Computed values

K3OBr (P4/mbm, #127), (100) slab, 10.9 Å thick by mBEEF (remark: doubtful: it includes the strain energy of another functional's geometry) → E_surf 0.29 J/m^2
NaO (P63/mmc), (11-20) surface, 3.7 Å film by DFT (PBEsol) → E_surf 0.59 J/m^2
Hf2MnIn (P4/mmm, #123), (110) slab, 8.9 Å thick by r2SCAN meta-GGA → E_surf 1.79 J/m^2
TaNb3Ru4 (P4/mmm, #123), (110) slab, 8.6 Å thick by DFT (PBEsol) → E_surf 2.57 J/m^2
K2PtSb2 (Cmcm, #63), (100) slab, 13.8 Å thick by HISS (remark: doubtful: it includes the strain energy of another functional's geometry) → E_surf 0.16 J/m^2
Rh2WO6 (P42/mnm, #136), (001) slab, 18.0 Å thick by rMS-RPBEl (remark: doubtful: it includes the strain energy of another functional's geometry) → E_surf 1.26 J/m^2
SrCaSi (F-43m, #216), (110) slab, 10.4 Å thick by DFT (PBEsol) → E_surf 0.66 J/m^2
Ta3Ru2Al (P4/mmm, #123), (110) slab, 8.4 Å thick by vdW-DF-C09 (remark: doubtful: it includes the strain energy of another functional's geometry) → E_surf 2.64 J/m^2
AlB3P2As2 (P3m1, #156), (11-20) slab, 8.4 Å thick by MACE-MPA-0 (machine-learned potential) → E_surf 0.60 J/m^2
rutile VO2 (P42/mnm), (100) surface, 6.8 Å film by DFT (PBEsol) → E_surf 0.78 J/m^2
Ca2Sc2Sb2P (I4/mmm, #139), (100) slab, 12.1 Å thick by r2SCAN+SOC (remark: doubtful: it includes the strain energy of another functional's geometry) → E_surf 0.65 J/m^2
Ta2Ru (P4/mmm), (101) surface, 12.1 Å film by r2SCAN meta-GGA → E_surf 3.01 J/m^2
HfZrSbAs (P-6m2, #187), (11-20) slab, 5.8 Å thick by PET-OMat-S (machine-learned potential) → E_surf 1.31 J/m^2
Hf2Ni3Cu4 (C2/m, #12), (001) slab, 12.0 Å thick by vdW-DF-C09 (remark: doubtful: it includes the strain energy of another functional's geometry) → E_surf 2.26 J/m^2
Pt5Pd (P4/mmm), (110) surface, 5.9 Å film by r2SCAN meta-GGA → E_surf 2.01 J/m^2
SrIr2CuGa4 (R-3m, #166), (11-20) slab, 10.6 Å thick by DFT (PBEsol) → E_surf 1.13 J/m^2
CoPTe (Pca21), (100) surface, 5.8 Å film by DFT (PBEsol) → E_surf 0.93 J/m^2
YbPd2Si (Pnma, #62), (010) slab, 10.3 Å thick by r2SCAN meta-GGA → E_surf 1.49 J/m^2
LaPdSn2 (Cmcm, #63), (001) slab, 9.3 Å thick by optB88-vdW (remark: doubtful: it includes the strain energy of another functional's geometry) → E_surf 0.76 J/m^2
K2MgGeSe4 (I-42m, #121), (100) slab, 11.9 Å thick by DFT (PBEsol) → E_surf 0.24 J/m^2
KNa2VO4 (I-42m), (100) surface, 8.6 Å film by PET-OMat-S+D3(BJ) (machine-learned potential) → E_surf 0.73 J/m^2
WPd2 (Immm, #71), (100) slab, 4.1 Å thick by PET-OMat-S (machine-learned potential) → E_surf 2.19 J/m^2
TlCuZrSe3 (Cmcm), (110) surface, 11.0 Å film by r2SCAN meta-GGA → E_surf 0.46 J/m^2
Ti4MoBi (C2/m), (110) surface, 12.9 Å film by HSEsol (remark: doubtful: it includes the strain energy of another functional's geometry) → E_surf 1.94 J/m^2